| compound | symmetry | case | method | remark | ω_max(Γ) [1/cm] |
|---|---|---|---|---|---|
| RhSnSr | P4/nmm | +1% uniaxial strain parallel to [110] | MACE-MPA-0 (machine-learned potential) | without LO-TO splitting | 163 |
| TiRh4 | I4/mmm | - | HSE06 | without LO-TO splitting | 258 |
| ordered BaGa₀.₅Al₀.₅ | R3m | - | PET-OMat-S (machine-learned potential) | without LO-TO splitting | 264 |
| VAlO3 | R-3 | - | PBEsol | without LO-TO splitting | 720 |
| NiAgCu3 | Imm2 | -3% biaxial strain in the (001) plane | r2SCAN | without LO-TO splitting | 271 |
| Cd₄Mg₃S₅Se₂ | R3m | cell parameters taken from Mg₃Zn₄S₅Se₂ | MACE-MPA-0 (machine-learned potential) | without LO-TO splitting | 421 |
| YHBr2 | P63/mmc | +2.4% biaxial strain in the (0001) plane | rVV10 | without LO-TO splitting | 985 |
| SnSi3 | P2/m | - | PBEsol | without LO-TO splitting | 466 |